DFT results

- aqueous cleavage of the Ge-N bond of Ge(OH)3-NHGeH3 (a cluster model of germanium oxynitride) by acid hydrolysis with H3O⁺, 3 additional explicit water molecules, 1 M etchant, associative mechanism: ωB97M-V/C-PCM//B3LYP-D4 (remark: this method missed its lab check) ΔG of the reactant complex vs. separated reactants (25 °C) -0.6 kJ mol⁻¹, relative Gibbs energy of TS1 (Ge-O formation, 25 °C, separated reactants taken as zero) 5.2 kJ mol⁻¹, free-energy difference at 25 °C (first intermediate, an adduct, minus separated reactants) -11.9 kJ mol⁻¹, relative Gibbs energy of the adduct INT2 (25 °C, separated reactants as zero) 12.9 kJ mol⁻¹, ΔG(separated reactants → TS3, 25 °C) for Ge–N cleavage coupled with 2 H transfers 42.6 kJ mol⁻¹, G(product complex) − G(separated reactants) at 25 °C -37.0 kJ mol⁻¹
- β-Si3N4 (P63/m), Sn on Si's site, neutral, 1e20 defects/cm³: r²SCAN + T-matrix and Boltzmann transport (remark: this method missed its lab check; this method makes the pure crystal's conductivity far too high) defect contribution to the mean phonon scattering rate at 2 THz 3.5 ns⁻¹, defect contribution to the mean phonon scattering rate at 3 THz 80 ns⁻¹, defect contribution to the mean phonon scattering rate at 4 THz 400 ns⁻¹, defect contribution to the mean phonon scattering rate at 6 THz 120 ns⁻¹, defect contribution to the mean phonon scattering rate at 8 THz 150 ns⁻¹, defect contribution to the mean phonon scattering rate at 12 THz 120 ns⁻¹
- extra Ti atom on the S side of free-standing Janus monolayer WSSe in the 2H phase: HSE06 (remark: not checked against measurements) binding energy of the free neutral atom to the sheet (positive if bound) 1.99 eV
- the gas-phase dissociative ionization e⁻ + IrMeF2 → IrF2 + CH3⁺ + 2 e⁻: ωB97M-V//ωB97X-D3(BJ) (remark: not checked against measurements) thermodynamic threshold energy at 0 K 12.09 eV
- clean NiAl(110), C atom (bonded to H, 2 C and Hf; one of 5 alike) of intact adsorbed HfCp(NMe2)3, coverage = 1.08/nm2: r²SCAN on r²SCAN+rVV10 geometries Q_Bader of C (ground state) -0.27 e, full span of initial-state C 1s XPS shifts within the set of like atoms (highest − lowest) 0.30 eV
- formation of HCOO* and H* from HCOOH* on the Ru(0001) slab with EtCp preadsorbed at a surface density of 1.3 nm⁻², A = 1.59 nm²: RPBE//rev-vdW-DF2 energy barrier for the surface reaction from the adsorbed initial state 0.38 eV, reverse barrier height, Eb,rev, from products at infinite separation on the surface 1.10 eV
- a-In-Ga-O (cation ratio In:Ga = 3:1), O atom (bonded to 3 In; 2.54 Å from the defect) at an O vacancy holding one H (charge -1; as H on metal; the missing O was bonded to 4 In; nearest metals Ga at 1.6 Å, In at 2.2 Å, In at 2.3 Å, In at 2.6 Å and In at 3.7 Å): r2SCAN (remark: not checked against measurements; a learned potential made the glass; it may ionize in a larger cell; metals trap two of the electrons, and in HSE06 such forms are almost never as stable as charge +1; without the cell's charged background, about 0.2 eV higher per unit of positive charge; with the core hole its sign may differ) initial-state O 1s core-level shift (CLS) from the mean O binding energy in the defect-free film 0.00 eV, initial-state ΔBE(O 1s) vs. the same atom without the defect 0.30 eV
- ZnO (P63mc) with Ti on 6.25% of the Zn sites (2.6×10²¹ cm⁻³), periodic array of neutral dopants, at the undoped r2SCAN lattice, no spin-orbit coupling: HSE06 on r²SCAN geometries (remark: not checked against measurements) rms electron–defect scattering matrix element of the dopant multiplied by supercell volume Ω, for q = 0.60 Å⁻¹ at 1.05 eV from the conduction band edge 18 eV Å³